DFT results

[mBEEF] C24H14N2O2Se2 in P21/c (remark: doubtful): hole mass (harmonic mean over directions) = 4.833 m_e
[DFT (r2SCAN)] Cs4ZnCdSb2H2 in Pm, -1% uniaxial strain along [001] (remark: doubtful): hole mass (harmonic mean over directions) = 0.415 m_e